| Formula | Space group | Functional | Result |
|---|---|---|---|
| CuZn2Ga6 | R3 | DFT-r2SCAN | number of electrons in occupied 3d states per Cu atom 9.7; centroid of the occupied Cu 3d PDOS (E_F = 0) -3.64 eV; number of electrons in occupied 3d states per Zn atom 9.9; centroid of the occupied Zn 3d PDOS (E_F = 0) -7.69 eV; number of electrons in occupied 4s states per Ga atom 1.3; centroid of the occupied Ga 4s PDOS (E_F = 0) -5.76 eV |
| Ag6ZnIn | P4/mmm | DFT-r2SCAN | number of electrons in occupied 5p states per In atom 2.7; centroid of the occupied In 5p PDOS (E_F = 0) -3.31 eV |
| Mg2PtAu | P4/mmm | DFT-r2SCAN | number of electrons in occupied 5d states per Pt atom 9.4; centroid of the occupied Pt 5d PDOS (E_F = 0) -3.44 eV; number of electrons in occupied 5d states per Au atom 9.8; centroid of the occupied Au 5d PDOS (E_F = 0) -5.08 eV |
| Zr3Co8Ga | P3m1 | DFT-r2SCAN | number of electrons in occupied 4d states per Zr atom 3.2; centroid of the occupied Zr 4d PDOS (E_F = 0) -2.63 eV; number of electrons in occupied 3d states per Co atom 7.8; centroid of the occupied Co 3d PDOS (E_F = 0) -2.60 eV; number of electrons in occupied 4s states per Ga atom 1.2; centroid of the occupied Ga 4s PDOS (E_F = 0) -7.32 eV |